| compound | space group | system | functional | remark | result |
|---|---|---|---|---|---|
| tetragonal trilithium niobate | I4/mmm, No. 139 | at 1.5 GPa | HISS+SOC | - | calculated minimum direct band gap 3.455 eV |
| hexagonal Al1 C1 Ta1 Zr1 | P-6m2, No. 187 | - | hybrid DFT (HSE06) | doubtful: it includes the strain energy of another functional's geometry | E<sub>f</sub> -0.74 eV atom⁻¹ |